First-principles data

Task: estimate the DFT (r2SCAN) result for an In atom (bonded to 5 O at 2.08 to 2.20 Å) in low-density non-crystalline InGaZnO4 (mass density 5.24 g/cm³) (defect-free quenched configuration #8) (remark: such values missed their lab check, which had only other elements; a learned potential made the glass).
Answer: C_Q (e²qQ/h) of ¹¹⁵In 155 MHz and quadrupolar asymmetry parameter η_Q 0.29

Task: estimate the r2SCAN with semicore states result for an In atom (bonded to 6 O at 2.10 to 2.38 Å) in amorphous mixed oxide of indium, gallium and zinc in the atomic proportions 3:1:2 (defect-free quenched configuration #4) (remark: such values missed their lab check, which had only other elements; a learned potential made the glass).
Answer: C_Q (e²qQ/h) of ¹¹⁵In -262 MHz

Q: What does HSE06 on r2SCAN geometries give for an In atom (neighbours O at 2.16, 2.18, 2.22, 2.23, 2.46 and 2.53 Å; H at 1.78 Å; nearest metal Zn at 2.97 Å; 1.78 Å from the defect) at interstitial H (charge -1; as H on metal; nearest metals In at 1.8 Å, In at 2.1 Å, Zn at 2.3 Å, In at 3.2 Å and In at 3.3 Å) in amorphous In-Ga-Zn oxide (In:Ga:Zn = 5:1:3) (remark: such values missed their lab check, which had only other elements; a learned potential made the glass; usually not the lowest form at this charge; includes a lasting rearrangement of the glass)?
A: The C_Q (e²qQ/h) of ¹¹⁵In is -278 MHz and the quadrupolar asymmetry parameter η_Q is 0.84.

Q: What does LAK on r2SCAN geometries give for an In atom (bonded to 6 O at 2.07 to 2.35 Å) in amorphous In-Ga oxide (In:Ga = 3:1) (defect-free, quenched sample 1) (remark: such values missed their lab check, which had only other elements; a learned potential made the glass)?
A: The C_Q (e²qQ/h) of ¹¹⁵In is 233 MHz.

Task: estimate the HSE06 on r2SCAN geometries result for an In atom (bonded to 5 O; to 6 O without the defect; 2.63 Å from the defect) at an O vacancy (charge +2; the missing O was bonded to 2 In and 2 Ga; nearest metals Ga at 2.2 Å, In at 2.6 Å, In at 2.7 Å, Ga at 2.7 Å and Ga at 3.4 Å) in amorphous In-Ga oxide (In:Ga = 2:1) (remark: such values missed their lab check, which had only other elements; a learned potential made the glass).
Answer: C_Q (e²qQ/h) of ¹¹⁵In 221 MHz

Task: estimate the DFT (r2SCAN) result for an In atom (bonded to 5 O at 2.07 to 2.22 Å) in amorphous mixed oxide of indium, gallium and zinc in the atomic proportions 1:2:1 (defect-free quenched configuration #1) (remark: such values missed their lab check, which had only other elements; a learned potential made the glass).
Answer: C_Q (e²qQ/h) of ¹¹⁵In 156 MHz and quadrupolar asymmetry parameter η_Q 0.65

Q: What does DFT (r2SCAN) give for an In atom (bonded to 6 O; 3.99 Å from the defect) at an O vacancy holding one H (charge +1; as H on metal; the missing O was bonded to 4 In; nearest metals In at 1.8 Å, In at 2.6 Å, In at 2.6 Å, In at 3.6 Å and In at 3.6 Å) in In2O3 in the amorphous phase (remark: such values missed their lab check, which had only other elements; a learned potential made the glass; includes a lasting rearrangement of the glass)?
A: The C_Q (e²qQ/h) of ¹¹⁵In is 121 MHz and the quadrupolar asymmetry parameter η_Q is 0.17.

Task: estimate the DFT (r2SCAN) result for an In atom (bonded to 5 O; 3.24 Å from the defect) at an O vacancy (charge 0; the missing O was bonded to 1 In, 1 Ga and 1 Zn; nearest metals Zn at 1.7 Å, In at 1.8 Å, Ga at 2.4 Å, Zn at 2.9 Å and In at 3.2 Å) in amorphous mixed oxide of indium, gallium and zinc in the atomic proportions 2:1:2 (remark: such values missed their lab check, which had only other elements; a learned potential made the glass; the sign means little, as η is near 1).
Answer: C_Q (e²qQ/h) of ¹¹⁵In 157 MHz and quadrupolar asymmetry parameter η_Q 0.90

Q: What does LAK on r2SCAN geometries give for an In atom (bonded to 5 O; 2.78 Å from the defect) at interstitial H (charge -1; as a hydroxyl; nearest metals Zn at 2.5 Å, Zn at 2.5 Å, Zn at 2.6 Å, Ga at 2.7 Å and In at 2.8 Å) in amorphous mixed oxide of indium, gallium and zinc in the atomic proportions 1:1:2 (remark: such values missed their lab check, which had only other elements; a learned potential made the glass; metals trap two of the electrons, and in HSE06 such forms are almost never as stable as charge +1; includes a lasting rearrangement of the glass)?
A: The C_Q (e²qQ/h) of ¹¹⁵In is 244 MHz.

Q: What does LAK on r2SCAN geometries give for an In atom (bonded to 6 O; 3.31 Å from the defect) at an O vacancy holding one H (charge +1; as H on metal; the missing O was bonded to 3 In; nearest metals In at 1.9 Å, In at 2.2 Å, In at 2.8 Å, In at 3.3 Å and In at 3.6 Å) in amorphous mixed oxide of indium, gallium and zinc in the atomic proportions 10:1:1 (remark: such values missed their lab check, which had only other elements; a learned potential made the glass)?
A: The C_Q (e²qQ/h) of ¹¹⁵In is 178 MHz.

Task: estimate the LAK on r2SCAN geometries result for an In atom (bonded to 5 O at 2.09 to 2.35 Å) in amorphous In-Ga-Zn oxide (In:Ga:Zn = 3:2:1) (defect-free, quenched sample 2) (remark: such values missed their lab check, which had only other elements; a learned potential made the glass).
Answer: C_Q (e²qQ/h) of ¹¹⁵In 82 MHz

Task: estimate the r2SCAN with semicore states result for an In atom (bonded to 5 O at 2.01 to 2.32 Å) in amorphous mixed oxide of indium, gallium and zinc in the atomic proportions 2:2:1 (defect-free quenched configuration #7) (remark: such values missed their lab check, which had only other elements; a learned potential made the glass; the sign means little, as η is near 1).
Answer: C_Q (e²qQ/h) of ¹¹⁵In -266 MHz

Q: What does LAK on r2SCAN geometries give for an In atom (bonded to 6 O; 3.87 Å from the defect) at an O vacancy holding one H (charge +1; as H on metal; the missing O was bonded to 3 In; nearest metals In at 2.1 Å, In at 2.2 Å, In at 2.4 Å, In at 3.1 Å and In at 3.2 Å) in amorphous In-Ga-Zn oxide (In:Ga:Zn = 4:2:3) (remark: such values missed their lab check, which had only other elements; a learned potential made the glass)?
A: The C_Q (e²qQ/h) of ¹¹⁵In is -285 MHz.

Task: estimate the LAK on r2SCAN geometries result for an In atom (bonded to 5 O; to 4 O without the defect; 2.43 Å from the defect) at interstitial H (charge -1; as a hydroxyl; nearest metals In at 2.4 Å, In at 2.6 Å, In at 2.6 Å, In at 2.9 Å and In at 3.0 Å) in a-InZnO (In:Zn = 5:1) (remark: such values missed their lab check, which had only other elements; a learned potential made the glass; it may ionize in a larger cell; metals trap two of the electrons, and in HSE06 such forms are almost never as stable as charge +1; includes a lasting rearrangement of the glass).
Answer: C_Q (e²qQ/h) of ¹¹⁵In -240 MHz

Task: estimate the LAK on r2SCAN geometries result for an In atom (bonded to 5 O and 1 H; to 5 O without the defect; 2.20 Å from the defect) at interstitial H (charge -1; as H on metal; nearest metals Zn at 1.6 Å, Zn at 1.8 Å, In at 2.2 Å, Zn at 2.6 Å and Zn at 3.4 Å) in a-InZnO (In:Zn = 1:3) (remark: such values missed their lab check, which had only other elements; a learned potential made the glass; usually not the lowest form at this charge; includes a lasting rearrangement of the glass; the sign means little, as η is near 1).
Answer: C_Q (e²qQ/h) of ¹¹⁵In 159 MHz

Q: What does DFT (r2SCAN) give for an In atom (with a share of the trapped electrons; neighbours O at 2.17, 2.21, 2.23 and 2.29 Å; nearest metal In at 2.87 Å; 1.83 Å from the defect) at an O vacancy (charge 0; the missing O was bonded to 2 In and 1 Ga; nearest metals In at 1.6 Å, In at 1.8 Å, Ga at 2.2 Å, Ga at 3.6 Å and Ga at 3.7 Å) in a-InGaO (In:Ga = 1:1) (remark: such values missed their lab check, which had only other elements; a learned potential made the glass)?
A: The C_Q (e²qQ/h) of ¹¹⁵In is -268 MHz and the quadrupolar asymmetry parameter η_Q is 0.70.

Task: estimate the LAK on r2SCAN geometries result for an In atom (bonded to 5 O at 2.05 to 2.23 Å) in amorphous mixed oxide of indium, gallium and zinc in the atomic proportions 4:1:1 (defect-free quenched configuration #1) (remark: such values missed their lab check, which had only other elements; a learned potential made the glass; the sign means little, as η is near 1).
Answer: C_Q (e²qQ/h) of ¹¹⁵In 303 MHz

Q: What does DFT (r2SCAN) give for an In atom (bonded to 6 O; 2.81 Å from the defect) at interstitial H (charge +1; as a hydroxyl; nearest metals Zn at 2.4 Å, Zn at 2.6 Å, Zn at 2.6 Å, In at 2.7 Å and In at 2.8 Å) in a-InZnO (In:Zn = 1:2) (remark: such values missed their lab check, which had only other elements; a learned potential made the glass)?
A: The C_Q (e²qQ/h) of ¹¹⁵In is -260 MHz and the quadrupolar asymmetry parameter η_Q is 0.63.

Q: What does DFT (r2SCAN) give for an In atom (bonded to 5 O and 1 H; to 6 O without the defect; 2.08 Å from the defect) at an O vacancy holding one H (charge -1; as H on metal; the missing O was bonded to 3 In; nearest metals In at 1.9 Å, In at 2.2 Å, In at 2.4 Å, In at 2.5 Å and Ga at 3.6 Å) in amorphous mixed oxide of indium, gallium and zinc in the atomic proportions 5:1:6 (remark: such values missed their lab check, which had only other elements; a learned potential made the glass; it may ionize in a larger cell; metals trap two of the electrons, and in HSE06 such forms are almost never as stable as charge +1; includes a lasting rearrangement of the glass)?
A: The C_Q (e²qQ/h) of ¹¹⁵In is 243 MHz and the quadrupolar asymmetry parameter η_Q is 0.89.

Q: What does LAK on r2SCAN geometries give for an In atom (bonded to 6 O; 3.90 Å from the defect) at interstitial H (charge +1; as a hydroxyl; nearest metals Ga at 2.4 Å, Ga at 2.5 Å, Ga at 2.5 Å, Ga at 2.7 Å and In at 3.2 Å) in amorphous In-Ga-Zn oxide (In:Ga:Zn = 1:3:2) (remark: such values missed their lab check, which had only other elements; a learned potential made the glass)?
A: The C_Q (e²qQ/h) of ¹¹⁵In is -255 MHz.

Q: What does HSE06 on r2SCAN geometries give for an In atom (bonded to 5 O; 3.45 Å from the defect) at interstitial H (charge -1; as H on metal; nearest metals Zn at 1.6 Å, Zn at 2.0 Å, Zn at 2.5 Å, Zn at 2.7 Å and Zn at 3.1 Å) in amorphous mixed oxide of indium, gallium and zinc in the atomic proportions 1:1:4 (remark: such values missed their lab check, which had only other elements; a learned potential made the glass; usually not the lowest form at this charge)?
A: The C_Q (e²qQ/h) of ¹¹⁵In is -207 MHz.

Task: estimate the HSE06 on r2SCAN geometries result for an In atom (with a share of the trapped electrons; neighbours O at 2.22, 2.27, 2.29, 2.31, 2.35 and 2.44 Å; nearest metal Ga at 2.62 Å; 2.78 Å from the defect) at interstitial H (charge -1; as a hydroxyl; nearest metals Ga at 2.3 Å, Ga at 2.6 Å, Ga at 2.7 Å, In at 2.8 Å and Ga at 3.1 Å) in a-InGaO (In:Ga = 1:2) (remark: such values missed their lab check, which had only other elements; a learned potential made the glass; metals trap two of the electrons, and in HSE06 such forms are almost never as stable as charge +1; includes a lasting rearrangement of the glass).
Answer: C_Q (e²qQ/h) of ¹¹⁵In -283 MHz and quadrupolar asymmetry parameter η_Q 0.40

Task: estimate the DFT (r2SCAN) result for an In atom (bonded to 6 O; 3.97 Å from the defect) at interstitial H (charge +1; as a hydroxyl; nearest metals Ga at 2.4 Å, Zn at 2.8 Å, In at 2.8 Å, In at 3.4 Å and In at 3.5 Å) in amorphous mixed oxide of indium, gallium and zinc in the atomic proportions 2:3:1 (remark: such values missed their lab check, which had only other elements; a learned potential made the glass).
Answer: C_Q (e²qQ/h) of ¹¹⁵In -222 MHz and quadrupolar asymmetry parameter η_Q 0.81

Q: What does LAK on r2SCAN geometries give for an In atom (bonded to 5 O; 3.56 Å from the defect) at an O vacancy holding one H (charge +1; as H on metal; the missing O was bonded to 4 In; nearest metals In at 2.1 Å, In at 2.2 Å, In at 2.6 Å, In at 3.0 Å and In at 3.5 Å) in a-InZnO (In:Zn = 2:1) (remark: such values missed their lab check, which had only other elements; a learned potential made the glass)?
A: The C_Q (e²qQ/h) of ¹¹⁵In is 329 MHz.